Calculated properties

Crystal; Symmetry; Theory; Remark; Energy of mixing from Al3N2P and Al3N2As in the Cmc21 structure [meV/atom]
Al6N4AsP; Cm; LDA; doubtful: it includes the strain energy of another functional's geometry; 1.462